DFT results

crystal  space group  system  method  remark  result  observed
MgPbSSe  P-6m2, no. 187  -  rev-vdW-DF2  -  average volume per atom 32.7 Å^3/atom  -
AlPtY  P-62m, no. 189  -  r2SCAN  -  density 8.764 g/cm3; avg. NN distance r_NN 2.763 Å; a-axis lattice constant 7.037 Å; length of lattice vector c 4.122 Å; average of the 4 shortest interatomic distances from the Al site 2.700 Å  -
ScZr3  Pm-3m, no. 221  [110]–[001] shear strain: +1.12%  LDA  -  DOS at the Fermi level 1.428 states/eV per atom; E(ε) − E(0) 0.427 meV/atom; τ 0.548 GPa  -
half-Heusler PtHoSb  -  -  PET-OMat-S (machine-learned potential)  -  average volume per atom 23.9 Å^3/atom  -
AlCuMo  Imma, no. 74  under 12 GPa  PBE  -  average volume per atom 14.4 Å^3/atom  -
Na3AuCl4  I4/mmm  -  PBE  -  E_f -1.33 eV/atom  -
scandium orthoniobate (ScNbO4)  Cmmm, no. 65  -  PBE  -  E_f -3.02 eV/atom  -
VIn2Ni3O8  R-3m, no. 166  -  PBE+U  -  largest atomic spin magnetic moment 1.780 μ_B  -
Zn4As2S  P4/mmm, no. 123  -  PBEsol  doubtful  DOS within ~0.2 eV of E_F 0.315 states/eV per atom  -
Al3In2NP4  R3m, no. 160  -  GFN1-xTB (tight binding)  -  c44 23.78 GPa; polycrystalline Poisson's ratio ν (Hill average) 0.329; empirical-model Hv 3.950 GPa; longitudinal wave speed c_L in a polycrystal 5.474 km s⁻¹; polycrystalline transverse sound velocity 2.765 km s⁻¹; Debye characteristic temperature from elastic data 330.6 K  -
InGaAlP3  Cm  -  GW (G₀W₀@PBE)  -  calculated minimum direct energy gap 2.231 eV  -
Mo2WNbS8  Pmm2, no. 25  uniaxial [100] strain of -3%, laterally clamped  PBE+D3(BJ)  -  E(ε) − E(0) 12.41 meV/atom; uniaxial stress (+ tensile, − compressive) -7.533 GPa  -
lead sulphide (PbS)  Pnma, no. 62  fixed SnS cell  HSEsol  -  calculated band gap 0.21 eV  unstrained PbS (Fm-3m): band gap = 0.42 eV (300 K)
ReSnS2Se2  P3m1, no. 156  uniaxial [11-20] strain of -3%  r2SCAN+rVV10  -  DOS at the Fermi level 0.406 states/eV per atom  -
Sn5Si7  P3m1, no. 156  -  r2SCAN  doubtful: it includes the strain energy of another functional's geometry  E_f 0.18 eV/atom  -
monoclinic hafnium dioxide  -  -0.75% (001) biaxial strain  PBE  -  calculated band gap 4.00 eV  unstrained HfO2 (monoclinic, P21/c): band gap = 5.8 eV
FeMnTi2  P4/mmm, no. 123  +0.75% (001) biaxial strain  LDA  -  net spin moment 0.13 Bohr magnetons per atom  -
CrTa2C3  C2/m, no. 12  -  SevenNet-l3i5 (machine-learned potential)  -  average volume per atom 10.5 Å^3/atom  -
ZrSi3O8  Cm, no. 8  -  PBE  -  density 3.943 g/cm3; avg. NN distance r_NN 1.744 Å; a-axis lattice constant 11.63 Å; unit-cell edge length b 3.620 Å; length of lattice vector c 6.298 Å; conventional unit cell angle β 105.3 °  -
Ni4N  Pm-3m  -1% biaxial strain in the (110) plane  MACE-MPA-0 (machine-learned potential)  -  E(ε) − E(0) 1.987 meV/atom; mean biaxial stress (tension positive) -3.214 GPa  -
TaSbO5  P2/m, no. 10  +2.4% (001) biaxial strain  PBE  -  average volume per atom 14.5 Å^3/atom  -
ordered Si0.5Ge0.375Sn0.125  Pm, no. 6  (100) plane strained biaxially by +1.5%, remaining dimensions unchanged  PBE  -  avg. NN distance r_NN 2.456 Å; distance from tin to the closest atom in its first coordination shell 2.606 Å; longest Sn–X distance (X = first-shell neighbor) 2.657 Å  -
FeLiF4  Cmmm, no. 65  -  PBE  not the ground state  E_f -2.42 eV/atom  -
RhCu3Al8  C2  -  PBEsol  -  average of the 10 shortest interatomic distances from the Rh site 2.545 Å  -
rutile tin(IV) oxide  -  uniaxial [001] strain of +1.5%  PBEsol  -  a-axis lattice constant 4.743 Å; length of lattice vector c 3.260 Å; density 6.824 g/cm3; avg. NN distance r_NN 2.058 Å; distance from tin to the closest atom in its first coordination shell 2.058 Å; longest Sn–X distance (X = first-shell neighbor) 2.083 Å  unstrained SnO2 (cassiterite, P42/mnm): density = 6.99 g/cm³ (pure material); unstrained SnO2 (rutile, P42/mnm): a = 4.737, c = 3.186 Å (low temperature)
ordered HfSi1.5Ge2.5  I-4m2, no. 119  -  rev-vdW-DF2  -  DOS within ~0.2 eV of E_F 0.437 states/eV per atom  -
Ti3Hf4N7  R-3m, no. 166  uniaxial [0001] strain of +4.5%  PBEsol  -  DOS within ~0.4 eV of E_F 0.355 states/eV per atom; E(ε) − E(0) 23.20 meV/atom; uniaxial stress (+ tensile, − compressive) 15.77 GPa  -
ordered KLi4Ta0.5Nb0.5O5  P1, no. 1  -0.8% (010) biaxial strain  r2SCAN  doubtful  electron effective mass m* 6.51 m_0  -
ordered Sc0.8In0.2N  Immm, no. 71  -  LDA  -  average volume per atom 11.2 Å^3/atom  -
ordered HfSn0.5Ge0.5O4  Immm, no. 71  uniaxial [100] strain of +1.2%  PBEsol  -  average volume per atom 11.6 Å^3/atom  -
Ga2InN3  I-4m2, no. 119  uniaxial [001] strain of -2%  GFN1-xTB (tight binding)  -  lowest q = 0 optical phonon frequency ν_opt (minus sign if imaginary) 88.75 cm-1  -
NiSn4  Ccce  -  PBEsol  -  average volume per atom 22.2 Å^3/atom  -